## H-covered Si(001)-2×1, strained by −1.5% in its plane, reaction SiCl2(g) + H* → SiHCl2* (insertion in a surface bond) at a surface Si atom, 2.29 nm² cell
transition-state theory on RPBE//r2SCAN+rVV10 results
remark: not checked against measurements
log10(rate/s⁻¹) per free site from the gas at 1 Torr, 400 °C: -4.9
log10(rate/s⁻¹) per free site from the gas at 1 Torr, 600 °C: -3.4
log10(rate/s⁻¹) per free site from the gas at 1 Torr, 800 °C: -2.4
log10(rate/s⁻¹) per free site from the gas at 1 Torr, 1000 °C: -1.7